Calculated properties

Within DFT (r2SCAN), SrCu2(BO3)2 [I4/mcm] is found to have an effective hole mass parallel to the ab plane of 3.3 m_e. monoclinic SrPuO5 [C2/c] was studied in DFT (r2SCAN), where its mh* (∥ c) equals 0.85 m_e, its effective mass of holes in the b direction equals 2.2 m_e and its hole effective mass along a* equals 11 m_e. Within r2SCAN+rVV10, triclinic C11H20N2O4 [P-1] is found to have a hole eff. mass (5° from a) of 3.2 m_e, a hole effective mass at 18° from the normal to the ac plane of 8.6 m_e and a hole effective mass perpendicular to the ab plane of 46 m_e. triclinic KZnB3O6 [P-1] was studied in DFT (r2SCAN), where its hole effective mass at 8° from [101] equals 2.3 m_e, its hole effective mass at 14° from the normal to the ac plane equals 4.8 m_e and its hole effective mass at 15° from [10−1] equals 14 m_e. Within DFT (r2SCAN), monoclinic RaBe(PO4)F [Cc] is found to have a hole eff. mass (11° from a) of 6.7 m_e, an effective mass of holes in the b direction of 9.7 m_e and a mh at 11° to the (001) plane normal of 15 m_e. trigonal FrRbSeO3 [P-3m1] was studied in DFT (r2SCAN), where its effective hole mass parallel to the ab plane equals 11 m_e and its mh* (∥ c) equals 1.4 m_e. monoclinic C6H10N8O12Sr [C2/c] was studied in r2SCAN+rVV10, where its effective mass of holes in the b direction equals 2.5 m_e and its hole eff. mass (4° from a) equals 23 m_e. Within r2SCAN+rVV10, C6H20CuN10 [P-1] is found to have a hole effective mass at 16° from [011] of 6.7 m_e, a hole effective mass at 13° from [1−11] of 14 m_e and a hole effective mass at 15° from [110] of 49 m_e.